We ran r2SCAN on Cu₄Pd₁₂S₄Se₃ (space group I4̄3m) and found that its total magnetic moment per atom is 0.00 Bohr magnetons per atom.
When the (0 0 1) In₃Ru₄Zr₆ surface (space group I4/mmm) is calculated with the study of adsorption in HSE06+D4 (starting from r2SCAN's structures), the hydrogen adsorption energy E_ads at the HSE06-D4 level is -0.11 eV.